Simulation summary

SevenNet-l3i5 (machine-learned potential) predicts that Hf3Ge3S2Se10 (space group Cm, #8) (remark: doubtful: it includes the strain energy of another functional's geometry) has an energy of formation of -0.73 eV per atom.
r2SCAN predicts that Pb4HgSeTe4 (space group I4mm) has an energy of formation of -0.41 eV per atom.
r²SCAN+D3(BJ) gives C8H5ClN4 (space group P-1) an energy of formation of 0.01 eV per atom.
PBEsol+D3 gives Ba3SrZn3F14 (space group P31m, #157) (remark: doubtful: it includes the strain energy of another functional's geometry) an energy of formation of -3.54 eV per atom.
r²SCAN+D3(BJ) predicts that C8H8BrNO2 (space group P21) has an energy of formation of -0.29 eV per atom.
PET-OMat-S (machine-learned potential) predicts that Pb3HgSe2Te2 (space group Amm2, #38) has an energy of formation of -0.37 eV per atom.
PBEsol gives Mg6S5Se (space group C2/m, #12) an energy of formation of -1.45 eV per atom.
r²SCAN+rVV10 predicts that PoBiBr (space group P3m1, #156) has an energy of formation of -0.60 eV per atom.
r2SCAN gives Mn4GaGe3 (space group R3) (remark: doubtful: it includes the strain energy of another functional's geometry) an energy of formation of -0.06 eV per atom.
LDA gives La2ScTe (space group R-3m, #166) (remark: doubtful: it includes the strain energy of another functional's geometry) an energy of formation of -0.45 eV per atom.
MACE-MPA-0 (machine-learned potential) predicts that Mg4CdHgSe6 (space group P1, #1) has an energy of formation of -0.98 eV per atom.
TM gives PbCd2ZnSe4 (space group P1, #1) (remark: doubtful: it includes the strain energy of another functional's geometry) an energy of formation of -0.46 eV per atom.
SG4 predicts that Cd2HgZn2Te5 (space group R3m) (R3m order with 30% unlike pairs) (remark: doubtful: it includes the strain energy of another functional's geometry) has an energy of formation of -0.27 eV per atom.
RPA@r²SCAN predicts that ZnAg7 (space group Fm-3m) (remark: doubtful: it includes the strain energy of another functional's geometry) has an energy of formation of -0.02 eV per atom.
MACE-MPA-0 (machine-learned potential) predicts that Y4AsP2Sb (space group Imma) (Imma order with 46% unlike pairs) has an energy of formation of -1.47 eV per atom.
PBEsol predicts that GaCuSO (space group R3m, #160) has an energy of formation of -0.72 eV per atom.